DFT results

Crystal & System & Theory & Remark & IAO partial charge on Hf in the ground state [e] \\
\hline
non-crystalline HfO2 layer over a non-crystalline InGaZn4O7 underlayer & Hf atom (bonded to 5 O at 2.02 to 2.31 Å and 1 Ga at 3.13 Å; 2.0 Å from the defect's centre; 0.3 Å into the amorphous HfO2 from the interface) at an O vacancy (charge 0; 0.6 Å into the amorphous InGaZn4O7 from the interface) in a stack & HSE06 hybrid DFT & one small model of the interface & 1.38 \\
amorphous HfO2 film on a monolayer of WSe2 & Hf atom (bonded to 5 O at 2.00 to 2.08 Å and 1 H at 2.20 Å; bonded to the added H; 3.4 Å into the amorphous HfO2 from the interface) at an O vacancy with added H (charge +1; 1.9 Å into the amorphous HfO2 from the interface) in a stack & HSE06 on HSE06+D3(BJ) geometries & one small model of the interface & 1.45 \\